First-principles data

Q: What does r²SCAN+U give for Lu4GeMo3O14 [R3]?
A: The compression modulus is 184 GPa.

Task: estimate the r2SCAN result for CaYSi4 [I-4m2].
Answer: net magnetization 0.00 Bohr magnetons per atom